Computed values

At the CHGNet 0.3.0+D3(BJ) (machine-learned potential) level, zinc blende CdTe (F4̄3m, cubic) ((111) in-plane biaxial strain of +2%) shows a lowest optical phonon at the zone centre (negative if imaginary) of 108.1 cm⁻¹.

According to PET-OMat-S (machine-learned potential), InBi (P4/nmm) (+2.4% uniaxial strain along [001], other dimensions held) has a lowest optical phonon at the zone centre (negative if imaginary) of 29.33 cm⁻¹.

At the PET-MAD-S 1.6 (machine-learned potential) level, Ga6P2AsSb3 (Pm) shows a lowest optical phonon at the zone centre (negative if imaginary) of 49.63 cm⁻¹.

According to LDA, hexagonal InTe (P6₃/mmc, hexagonal) (with the lattice vectors of InSe) has a lowest optical phonon at the zone centre (negative if imaginary) of 19.50 cm⁻¹.

According to MACE-MPA-0 (machine-learned potential), MgCuOS (Pmmm) has a lowest optical phonon at the zone centre (negative if imaginary) of -312.6 cm⁻¹.

According to MACE-MPA-0 (machine-learned potential), trigonal SnGe₇ (P3m1, trigonal) has a lowest optical phonon at the zone centre (negative if imaginary) of 46.60 cm⁻¹.

At the EAM (force field) level, FePdNi6 (P4/mmm) shows a lowest optical phonon at the zone centre (negative if imaginary) of 129.2 cm⁻¹.

At the PBE level, TiSiO4 (F-43m) shows a lowest optical phonon at the zone centre (negative if imaginary) of 22.83 cm⁻¹, a mean electronic relative permittivity of 2.600, a long-wavelength refractive index (mean over directions) of 1.612 and a birefringence (extraordinary less ordinary index) of 0.000.

According to PBE, cubic Mg₃ZnS₄ (Pm3̄m, cubic) ((001) in-plane biaxial strain of -0.75%) (remark: doubtful) has a lowest optical phonon at the zone centre (negative if imaginary) of 19.04 cm⁻¹.

At the PET-OMAD-S (machine-learned potential) level, rhombohedral Zn₂STe (R3m, rhombohedral) ((0001) in-plane biaxial strain of -1.6%) shows a lowest optical phonon at the zone centre (negative if imaginary) of 50.23 cm⁻¹.

According to MACE-MPA-0 (machine-learned potential), tetragonal Mg₄MnO₅ (I4/mmm, tetragonal) has a lowest optical phonon at the zone centre (negative if imaginary) of 123.7 cm⁻¹.

At the PET-OMat-S (machine-learned potential) level, wurtzite InSb shows a lowest optical phonon at the zone centre (negative if imaginary) of 30.75 cm⁻¹.